According to r2SCAN meta-GGA, Li3Pu2HfSe6 (C2/m) has an intraband plasma frequency of 0.77 eV, an rms electron group velocity at E_F of 1.00 ×10⁵ m/s, a ρ_0λ product of 97.4 ×10⁻¹⁶ Ω m², a lowest Drude plasma frequency of 0.38 eV, a maximum Drude plasma frequency of 1.11 eV and a resistivity–mean free path product along the best axis of 46.8 ×10⁻¹⁶ Ω m².
At the r2SCAN meta-GGA level, tetragonal CeScSi (I4/mmm) shows an intraband plasma frequency of 1.89 eV, an rms electron group velocity at E_F of 1.83 ×10⁵ m/s, a ρ_0λ product of 29.6 ×10⁻¹⁶ Ω m², a lowest Drude plasma frequency of 1.32 eV, a maximum Drude plasma frequency of 2.12 eV and a resistivity–mean free path product along the best axis of 24.6 ×10⁻¹⁶ Ω m².
At the r2SCAN meta-GGA level, orthorhombic Pd8Bi2S (Immm) shows an intraband plasma frequency of 3.34 eV, an rms electron group velocity at E_F of 3.91 ×10⁵ m/s, a ρ_0λ product of 19.2 ×10⁻¹⁶ Ω m², a lowest Drude plasma frequency of 2.42 eV, a maximum Drude plasma frequency of 4.22 eV and a resistivity–mean free path product along the best axis of 13.4 ×10⁻¹⁶ Ω m².
According to r2SCAN meta-GGA, monoclinic Nb2PdPt6 (C2/m) has an intraband plasma frequency of 3.15 eV, an rms electron group velocity at E_F of 3.42 ×10⁵ m/s, a ρ_0λ product of 18.2 ×10⁻¹⁶ Ω m², a lowest Drude plasma frequency of 2.91 eV, a maximum Drude plasma frequency of 3.36 eV and a resistivity–mean free path product along the best axis of 15.2 ×10⁻¹⁶ Ω m².
At the r2SCAN meta-GGA level, monoclinic FePt3Al (C2/c) shows an intraband plasma frequency of 4.79 eV, an rms electron group velocity at E_F of 5.46 ×10⁵ m/s, a ρ_0λ product of 14.0 ×10⁻¹⁶ Ω m², a lowest Drude plasma frequency of 4.20 eV, a maximum Drude plasma frequency of 5.42 eV and a resistivity–mean free path product along the best axis of 10.9 ×10⁻¹⁶ Ω m².
According to r2SCAN meta-GGA, trigonal Rh7Ir2 (P-31m) has an intraband plasma frequency of 7.87 eV, an rms electron group velocity at E_F of 5.38 ×10⁵ m/s, a ρ_0λ product of 4.58 ×10⁻¹⁶ Ω m², a lowest Drude plasma frequency of 7.75 eV, a maximum Drude plasma frequency of 7.93 eV and a resistivity–mean free path product along the best axis of 4.49 ×10⁻¹⁶ Ω m².
According to r2SCAN meta-GGA, orthorhombic HfZr2 (Cmcm) has an intraband plasma frequency of 3.77 eV, an rms electron group velocity at E_F of 4.36 ×10⁵ m/s, a ρ_0λ product of 16.0 ×10⁻¹⁶ Ω m², a lowest Drude plasma frequency of 3.14 eV, a maximum Drude plasma frequency of 4.25 eV and a resistivity–mean free path product along the best axis of 11.6 ×10⁻¹⁶ Ω m².
At the r2SCAN meta-GGA level, HfIn3 (I4/mmm) shows an intraband plasma frequency of 4.74 eV, an rms electron group velocity at E_F of 7.95 ×10⁵ m/s, a ρ_0λ product of 18.0 ×10⁻¹⁶ Ω m², a lowest Drude plasma frequency of 4.38 eV, a maximum Drude plasma frequency of 4.91 eV and a resistivity–mean free path product along the best axis of 17.4 ×10⁻¹⁶ Ω m².
At the r2SCAN meta-GGA level, rhombohedral ordered Sr0.25Ca0.75Pd2 (R3m) shows an intraband plasma frequency of 3.27 eV, an rms electron group velocity at E_F of 3.78 ×10⁵ m/s, a ρ_0λ product of 19.7 ×10⁻¹⁶ Ω m², a lowest Drude plasma frequency of 3.21 eV, a maximum Drude plasma frequency of 3.30 eV and a resistivity–mean free path product along the best axis of 19.5 ×10⁻¹⁶ Ω m².
According to r2SCAN meta-GGA, monoclinic Ni3SnS4 (C2) has an intraband plasma frequency of 0.40 eV, an rms electron group velocity at E_F of 1.05 ×10⁵ m/s, a ρ_0λ product of 351 ×10⁻¹⁶ Ω m², a lowest Drude plasma frequency of 0.30 eV, a maximum Drude plasma frequency of 0.48 eV and a resistivity–mean free path product along the best axis of 264 ×10⁻¹⁶ Ω m².
According to r2SCAN meta-GGA, tetragonal ZrAg2 (I4/mmm) has an intraband plasma frequency of 2.97 eV, an rms electron group velocity at E_F of 4.71 ×10⁵ m/s, a ρ_0λ product of 27.0 ×10⁻¹⁶ Ω m², a lowest Drude plasma frequency of 2.36 eV, a maximum Drude plasma frequency of 3.24 eV and a resistivity–mean free path product along the best axis of 22.3 ×10⁻¹⁶ Ω m².
According to r2SCAN meta-GGA, tetragonal Ti4Fe3Pd (P4/mmm) has an intraband plasma frequency of 4.84 eV, an rms electron group velocity at E_F of 4.46 ×10⁵ m/s, a ρ_0λ product of 10.5 ×10⁻¹⁶ Ω m², a lowest Drude plasma frequency of 4.78 eV, a maximum Drude plasma frequency of 4.97 eV and a resistivity–mean free path product along the best axis of 9.50 ×10⁻¹⁶ Ω m².
At the r2SCAN meta-GGA level, hexagonal Y4ZnN2S (P-6m2) shows an intraband plasma frequency of 2.51 eV, an rms electron group velocity at E_F of 4.10 ×10⁵ m/s, a ρ_0λ product of 33.2 ×10⁻¹⁶ Ω m², a lowest Drude plasma frequency of 0.78 eV, a maximum Drude plasma frequency of 3.03 eV and a resistivity–mean free path product along the best axis of 22.9 ×10⁻¹⁶ Ω m².
According to r2SCAN meta-GGA, orthorhombic PdPt3 (Cmmm) has an intraband plasma frequency of 7.42 eV, an rms electron group velocity at E_F of 4.32 ×10⁵ m/s, a ρ_0λ product of 4.52 ×10⁻¹⁶ Ω m², a lowest Drude plasma frequency of 7.18 eV, a maximum Drude plasma frequency of 7.74 eV and a resistivity–mean free path product along the best axis of 4.17 ×10⁻¹⁶ Ω m².
According to r2SCAN meta-GGA, tetragonal Pd5BiAs (P4/mmm) has an intraband plasma frequency of 4.40 eV, an rms electron group velocity at E_F of 4.23 ×10⁵ m/s, a ρ_0λ product of 12.8 ×10⁻¹⁶ Ω m², a lowest Drude plasma frequency of 4.29 eV, a maximum Drude plasma frequency of 4.45 eV and a resistivity–mean free path product along the best axis of 11.8 ×10⁻¹⁶ Ω m².
At the r2SCAN meta-GGA level, rhombohedral LaIr12B6 (R-3m) shows an intraband plasma frequency of 2.60 eV, an rms electron group velocity at E_F of 2.06 ×10⁵ m/s, a ρ_0λ product of 16.8 ×10⁻¹⁶ Ω m², a lowest Drude plasma frequency of 2.54 eV, a maximum Drude plasma frequency of 2.70 eV and a resistivity–mean free path product along the best axis of 16.2 ×10⁻¹⁶ Ω m².